First-principles data

Within HISS, N substituting for Si, plus added H, near the SiO2/Si(001) interface in structural model 3 (in the silicon, 3.9 Å away from interface 1) (remark: one site in one model; shallow levels aren't counted) is found to have a defect charge stable across the Si bandgap of 0.00 e.